First-principles data

When C on Si's site near the interface of nitrided SiO2 on the polar faces of 4H-SiC (0.9 Å into the amorphous SiO2 from interface 2, the C face, (000-1), of 4H-SiC against nitrided SiO2, at a site bonded to 1 C + 3 O) is calculated with HISS (remark: one site in one model; includes a wider rearrangement of the stack; its depth differs with its charge; the same calculation in HSE06 missed its lab check), the U_eff = E(q+1) + E(q−1) − 2E(q) at q = 0 is 4.62 eV and the U_eff = E(q+1) + E(q−1) − 2E(q) at q = -1 is -1.47 eV.
We ran r2SCAN on Ga on As's site near the interface of Al2O3 on cation-terminated In0.5Ga0.5As(001) (7.9 Å into the In0.5Ga0.5As from interface 2, the lower cation-terminated (001) face of In0.5Ga0.5As against Al2O3, at a site bonded to 2 Ga + 2 In) (remark: one site in one model; the same calculation in HSE06 missed its lab check) and found that its U_eff = E(q+1) + E(q−1) − 2E(q) at q = 0 is 0.40 eV and its U_eff = E(q+1) + E(q−1) − 2E(q) at q = -1 is 0.37 eV.